HfNb3O8 (space group Immm, No. 71), -2.4% biaxial strain in the (001) plane by PBEsol => D(E) averaged from about 0.4 eV below to about 0.4 eV above E_F 0.464 states/eV per atom, elastic strain energy 25.23 meV atom⁻¹, mean in-plane stress σ_∥ (positive = tensile) -14.99 GPa
RbNiF3 (space group Pm-3m, No. 221) by CHGNet 0.3.0 (machine-learned potential) => VRH shear modulus G 24.88 GPa, Young's modulus (Voigt–Reuss–Hill average) 66.56 GPa, highest Γ-point phonon frequency of the simulation cell 504.2 cm⁻¹, isotropic Poisson ratio (VRH) 0.338, longitudinal sound velocity v_l (polycrystalline) 4.638 km s⁻¹, shear sound speed (polycrystalline) 2.296 km s⁻¹
Mn4Ni3Pd (space group Im-3m, No. 229), at 12 GPa by PBE => D(E) averaged from about 0.4 eV below to about 0.4 eV above E_F 0.711 states/eV per atom, highest spin moment of any atom 3.636 Bohr magnetons
MoTe4Br, two-dimensional (2D) nanosheet by PBEsol => wavenumber of the lowest-lying optical phonon at the Brillouin zone centre (negative if imaginary) 11.59 cm⁻¹
RbAgAu6S4 (space group Cm, No. 8) by PBEsol => calculated bandgap 0.9 eV
CsRbO (space group F-43m, No. 216) by SevenNet-l3i5 (machine-learned potential) => wavenumber of the lowest-lying optical phonon at the Brillouin zone centre (negative if imaginary) 83.93 cm⁻¹
Cd2AsCl (space group R3m) by PBEsol => lattice parameter along the a axis 4.403 Å, length of lattice vector c 20.42 Å, ρ 4.871 g cm⁻³, mean distance to the closest neighbouring atom 2.594 Å, minimum first-shell distance around As 2.530 Å, maximum first-shell As–neighbour separation r_max 2.552 Å
Ag2ZrWO6 (space group R-3, No. 148) by PBE => average volume per atom 13 A^3/atom
Eu2Mo3Si4 (space group P21/c) by PBE+U => lattice parameter along the a axis 7.007 Å, unit-cell parameter b 6.984 Å, length of lattice vector c 6.888 Å, conventional-cell β 109.2 degrees
AsNbO4 (space group P-1, No. 2) by PBEsol => static dielectric constant 22
Ba2SrTi3O9 (space group P3m1, No. 156), +1% uniaxial strain along [1-100] by PBE => average volume per atom 13 A^3/atom
K3SbCl6 (space group Fm-3m, No. 225) by LDA => average volume per atom 31 A^3/atom